DFT results

| crystal | space group | functional | result |
|---|---|---|---|
| monoclinic GeSi2S6 | C2/c | r2SCAN+rVV10 | volume 22.2 Å³ per atom |
| CrTiO4(SO4) | P1 | r2SCAN+U with the gap of HSE06, with independent particles | film's extinction coefficient k at 365 nm 0.18; film's refractive index n at 365 nm 2.52 |
| tetragonal AgAl3As2Te2 | P-4m2 | HSE06 with spin-orbit coupling where it matters, at 300 K | density-of-states mass of the holes in HSE06 1.15 mₑ |
| HfCoGe | Pnma | DFT-r2SCAN | volume 15.1 Å³ per atom |
| hexagonal BaZn(BO3)F (0001) surface | P-6 | r2SCAN+rVV10 | ionization potential 4.65 eV |
| GdNi | Cmcm | DFT-PBEsol | mean spin polarisation of a current that phonons alone scatter -13 %; largest spin polarisation along any direction of a current that phonons alone scatter 18 %; size of the mean spin polarisation of a current that phonons alone scatter 13 %; phonon-limited resistivity at 300 K along the best direction 16.43 μΩ cm |
| tetragonal CaZn11 (210) surface | I41/amd | DFT-r2SCAN | work function 4.06 eV |
| trigonal Ti2SnO6 | P-31m | a fit to the RPA's screening (on r2SCAN's bands) | inverse range of the screening 1.45 Å⁻¹ |
| In4Bi3As | P-43m | r2SCAN with spin-orbit coupling | inversion energy by r2SCAN (negative if inverted) -1.75 eV |
| triclinic InV3O8 | P1 | DFT-HSE06 | free path beyond which half of the heat is carried at 300 K by the Boltzmann equation in HSE06 21.7 nm; share of the heat-carrying phonons' scattering that is by four-phonon collisions at 300 K by the Boltzmann equation in HSE06 7.0 % |
| LiInSi2O6 clinopyroxene | - | DFT-r2SCAN | largest acousto-optic figure of merit for longitudinal sound 0.39 10⁻¹⁵ s³/kg; largest Brillouin figure n⁷p²/ρv 24.1 10⁻⁹ m² s/kg; change of the mean refractive index with pressure 1.01 10⁻³ per GPa; largest stress-optic coefficient 4.92 per TPa |
| monoclinic KCu2H3P2O8F2 | C2/m | r2SCAN+U | energy of formation -1.91 eV per atom |